r²SCAN run on PtSeS (R3m), carriers: electrons, per-atom: 0.1 finished: Tc at 0.1 e/atom electron doping (r2SCAN) = 6.1 K, r2SCAN superconducting transition temperature from anisotropic theory with 0.1 added electrons per atom = 6.4 K, EPC constant λ at an n-type doping level of 0.1 electrons/atom (r2SCAN) = 0.66, Allen-Dynes logarithmic average frequency ωln for n-type doping of 0.1 carriers per atom, calculated with r2SCAN = 18.3 meV